Computed values

Within rev-vdW-DF2, brucite-type H$_{2}$NiO$_{2}$ is found to have a net magnetization of 0.4 μB/atom.